DFT results

- CoCu4Ge (P21/m), (100) surface: DFT (r2SCAN) surface energy 1.3 J/m2
- YBi7W2Te2O24 (P1): r²SCAN+U mass that the first step gives off as O2 0.2 %
- Co₂HfGe (No. 225), compare: mixture: PBEsol against the same mixture relaxed again energy in PBEsol above the mixture of its competing phases 74 meV per atom
- Mg₂Zn₅O₇ (No. 9), (010) slab: DFT (r2SCAN) adsorption energy of whole H2 in r2SCAN -0.21 eV
- LaAlSi₂ (No. 164), (011̄3) slab: DFT (r2SCAN) work function 4.0 eV
- GeMoO₄ (No. 14): r²SCAN+U density 6.18 g/cm³, energy above competing phases 22 meV/atom
- TlNd₄Te₃ (No. 139): r²SCAN+rVV10 elongation of the equilibrium shape 1.05, flatness of the equilibrium shape 1, share of the equilibrium shape on its main form of face 64 %, mean surface energy of the equilibrium shape 0.69 J/m², formation energy of a 5 nm particle -1.258 eV per atom
- LiMgZnAlS₄ (No. 7): DFT (r2SCAN) energy of formation -1.4 eV/atom
- Rb₆Al₃H₄F₁₁ (No. 47): hybrid DFT (HSE06) calculated band gap 5.0 eV
- Bi₂Te₃O₁₂ (No. 15): hybrid DFT (HSE06) calculated least direct gap 3.92 eV
- Mn2Ir3Pd2 (I4/mmm), (001) surface: DFT (r2SCAN) (remark: on (001), next to Pd) barrier to splitting gaseous H2O in r2SCAN 0.87 eV, barrier to splitting adsorbed H2O in r2SCAN 1.18 eV, transition-state energy for splitting H2O in r2SCAN 0.87 eV, energy of H2O's fragments side by side in r2SCAN 0.20 eV
- Zr₃₀In₅CBi₁₈ (No. 162), (101̄2) slab: DFT (r2SCAN) work function 3.9 eV